Simulation summary

ScBiO4 [C2/c, No. 15] by evGW@r2SCAN → computed band-gap energy 2.88 eV
LaScPt2Zn [I-4m2, No. 119] by PET-OMAD-S (machine-learned potential) → bulk modulus B 104 GPa
KHI2 [R-3m, No. 166] by HSE06 → lowest optical phonon frequency at Γ (imaginary shown as negative) 37.75 cm^-1
MnP-type PtGe [Pnma] by rev-vdW-DF2 → computed band-gap energy 0.00 eV [experiment: band gap 0 eV (B31, a metal, no gap)]
BaSr2Ca2Te5 [C2/m] by MACE-MPA-0 (machine-learned potential) → transverse sound velocity v_t of the polycrystalline aggregate 2.170 km s⁻¹, Debye temperature (elastic) 214.7 K
Au2GeS3 [Cc] by MACE-MPA-0 (machine-learned potential) (remark: without LO-TO splitting) → highest optical phonon frequency at Γ 379 cm^-1
Cd2Hg2SSeTe2 [Amm2, No. 38] by GGA-PBEsol → VRH shear modulus G 13.44 GPa, Young's modulus (Voigt–Reuss–Hill average) 36.83 GPa, highest Γ-point phonon frequency of the simulation cell 227.1 cm^-1, Hg4SSeTe2–Cd4SSeTe2 mixing energy (Amm2 endmembers as reference) 3.998 meV atom⁻¹, isotropic Poisson ratio (VRH) 0.370, longitudinal sound speed in the polycrystalline material 3.105 km s⁻¹
Mg3Zr [P4/mmm, No. 123] by rSCAN → formation energy from the elements 0.00 eV per atom